PET-OMat-S+D3(BJ) (machine-learned potential) predicts that a neutral phosphorus vacancy (next to 4 Nb and 2 Ta) in NbP2Ta (space group Imm2, no. 44) (under -2% of biaxial strain in the (001) plane ({001} on the underlying tetragonal axes), 36-atom cell, from the pure elements) has a formation energy of 4.5 eV.

PET-OMAD-S (machine-learned potential) gives a neutral selenium vacancy in beta-gold monoselenide (space group C2/m, no. 12) (36-atom cell, Se-rich) (remark: doubtful: it includes the strain energy of another functional's geometry) a formation energy of 1.8 eV.

r2SCAN+D3(BJ) predicts that neutral antisite silicon on the germanium sublattice (site 1 of 5) in Ge5N8Si (space group Pm, no. 6) (42-atom cell, from the pure elements) (remark: doubtful: it includes the strain energy of another functional's geometry) has a formation energy of -2.4 eV.

GGA-PBEsol gives neutral interstitial oxygen in MoSi2-type Al2Fe (space group I4/mmm, no. 139) (27-atom cell, from the pure elements) (remark: doubtful) a formation energy of -1.2 eV.